{"compound": "Ba2NaO", "space_group": "Cmme", "method": "r2SCAN+rVV10", "formation enthalpy [eV atom⁻¹]": -1.43}
{"compound": "CNb2Ti", "space_group": "Cmmm", "method": "r2SCAN+rVV10", "formation enthalpy [eV atom⁻¹]": -0.37}